Simulation summary

- Ga₉Mn₂Sc₃ in Immm, neutral Ga monovacancy (V_Ga), Ga-rich growth conditions, 8l position at fractional coordinates 0, 0.29, 0.14: DFT-r2SCAN defect formation energy without geometry optimisation 1.52 eV, ΔM_tot 0.2 Bohr magnetons
- CaCu3Ru4O12 in Im-3, neutral Ru vacancy, Ru-rich: DFT-r2SCAN defect formation energy without geometry optimisation 4.30 eV, ΔM_tot 2 Bohr magnetons
- SeTa₂ in P4/nmm, neutral Ta monovacancy (V_Ta), 2c site (0.25, 0.25, 0.76), under Ta-rich conditions: r2SCAN+rVV10 defect formation energy without geometry optimisation 1.07 eV, ΔM_tot 0.0 Bohr magnetons
- Cu2Sb-type dimanganese antimonide, neutral Mn monovacancy (V_Mn), Wyckoff position 2a at (0.75, 0.25, 0), Mn-rich limit: DFT-r2SCAN defect formation energy without geometry optimisation 0.33 eV, ΔM_tot 3.4 Bohr magnetons
- Ga₂Mg₃PdY₃ in P-62m, neutral Ga monovacancy (V_Ga), in the gallium-rich limit: DFT-r2SCAN defect formation energy without geometry optimisation 2.25 eV, ΔM_tot 0.0 Bohr magnetons
- Co₂Ge₃Sc₃ in Cmcm, neutral Sc monovacancy (V_Sc), 4c site (0, 0.14, 0.25), under Sc-rich conditions: DFT-r2SCAN defect formation energy without geometry optimisation 3.37 eV, ΔM_tot 0.7 Bohr magnetons
- O₇SbY₃ in Cmcm, neutral Sb monovacancy (V_Sb), in the antimony-rich limit: DFT-r2SCAN defect formation energy without geometry optimisation 14.14 eV, ΔM_tot 3 Bohr magnetons
- B₂La₃N₄ in Immm, neutral La monovacancy (V_La), Wyckoff position 2a at (0, 0, 0), La-rich limit: DFT-r2SCAN defect formation energy without geometry optimisation 6.79 eV
- Sr10(PO4)6S in P-3, neutral O vacancy, site 6g at 0.1 0.38 0.07, O-rich: DFT-r2SCAN defect formation energy without geometry optimisation 5.48 eV, ΔM_tot 0.0 Bohr magnetons
- AgInS₂ (silver indium sulfide) in R-3m, neutral In monovacancy (V_In), in the indium-rich limit: DFT-r2SCAN defect formation energy without geometry optimisation 4.22 eV
- V2WO8 in Cm, neutral V vacancy, site 2a at 0.38 0 0.21, V-rich: DFT-r2SCAN defect formation energy without geometry optimisation 16.75 eV, ΔM_tot 1 Bohr magnetons
- BCNd₂ in C2/m, neutral C monovacancy (V_C), in the carbon-rich limit: r2SCAN+rVV10 defect formation energy without geometry optimisation 1.77 eV
- C₂H₅KN₃O₄PS in P-1, neutral S monovacancy (V_S), in the sulfur-rich limit: r2SCAN+rVV10 defect formation energy without geometry optimisation 1.90 eV, ΔM_tot 0.0 Bohr magnetons
- ordered Ge₀.₁₈₇₅Si₀.₈₁₂₅ in P1, neutral Ge monovacancy (V_Ge), Wyckoff position 1a at (0.87, 0.67, 0.36), Ge-rich limit: DFT-r2SCAN (remark: ends as Si on Ge's site beside a vacancy of Si) defect formation energy without geometry optimisation 4.22 eV, ΔM_tot 0.1 Bohr magnetons
- Ti7SiN8 in Fm-3m, neutral N vacancy, site 24e at 0.27 0 0, N-rich: DFT-r2SCAN defect formation energy without geometry optimisation 3.15 eV, ΔM_tot 0.0 Bohr magnetons
- YZn₁₂ in I4/mmm, neutral Y monovacancy (V_Y), in the yttrium-rich limit: DFT-r2SCAN defect formation energy without geometry optimisation 3.93 eV
- Ba₃N₄O₉Si₆ in P3, neutral O monovacancy (V_O), 3d position, fractional coordinates 0.39, 0.02, 0.92, O-rich chemical potential: DFT-r2SCAN defect formation energy without geometry optimisation 6.15 eV, ΔM_tot 0.0 Bohr magnetons
- Ag₂MgSiTe₄ in I-42m, neutral Ag monovacancy (V_Ag), in the silver-rich limit: r2SCAN+rVV10 defect formation energy without geometry optimisation 0.80 eV
- AgAlSe₄Zn₂ in I-42m, neutral Zn monovacancy (V_Zn), in the zinc-rich limit: DFT-r2SCAN defect formation energy without geometry optimisation 3.50 eV
- Co₂Hf₃Si₃ in Cmcm, neutral Hf monovacancy (V_Hf), 4c site (0, 0.13, 0.25), under Hf-rich conditions: DFT-r2SCAN defect formation energy without geometry optimisation 4.12 eV, ΔM_tot -1.3 Bohr magnetons
- rock-salt SnAs in Fm-3m, neutral As vacancy, As-rich: DFT-r2SCAN defect formation energy without geometry optimisation 1.11 eV
- H₂O₆P₂Pu in P-3m1, neutral H monovacancy (V_H), in the hydrogen-rich limit: r2SCAN+rVV10 defect formation energy without geometry optimisation 1.79 eV, ΔM_tot 1 Bohr magnetons
- La6Pd13Zn4 in Im-3m, neutral La vacancy, La-rich: DFT-r2SCAN defect formation energy without geometry optimisation 3.85 eV, ΔM_tot 0.0 Bohr magnetons
- Zr2N2S in P-3m1, neutral S vacancy, S-rich: DFT-r2SCAN defect formation energy without geometry optimisation 4.02 eV, ΔM_tot 0.1 Bohr magnetons